Crystal	System	Functional	Remark	Result
H-Si(110) surface	reaction GaCH3(g) + H* → GaH(CH3)* (insertion in a surface bond) at a surface Si atom, cell area 1.25 nm²	HSE06-D3(BJ)//r²SCAN+rVV10	its k-points omit Γ, so the gap may be too wide	calculated thin-slab E_g including surface states prior to reaction 2.51 eV; vacuum-aligned highest occupied eigenvalue of the initial slab -5.53 eV; lowest unoccupied eigenvalue of the slab prior to the step (E_vac = 0) -3.02 eV; calculated electronic gap of the thin slab model with its surface states in the TS structure 1.98 eV; calculated band gap of the thin slab with adsorbed products (surface states included) 2.44 eV
α-cristobalite SiO2(101) at a single-silanol coverage of 4.9 groups/nm²	etch step (*O)3Ti(OH) + HF(g) → (*O)3TiF + H2O(g) (HF replacing OH; Ti in place of the reacting Si atom), cell area 1.63 nm²	HSE06-D3(BJ)//r²SCAN+rVV10	the saddle covers only a later part of the step	calculated thin-slab bandgap (transition state, surface states included) 6.11 eV
β-Si3N4(0001) with 6.0 NH2 and 6.0 NH per nm²	etch step (*N)2(*NH)Sn(NH2) + HCl(g) → (*N)2(*NH)SnCl + NH3(g) (HCl replacing NH2; Sn in place of the reacting Si atom), 1.50 nm² cell	r²SCAN+rVV10	-	calculated E_g of the thin slab before reaction, surface states included 3.55 eV; calculated thin-slab E_gap incl. surface states after reaction and desorption of any volatile product 3.25 eV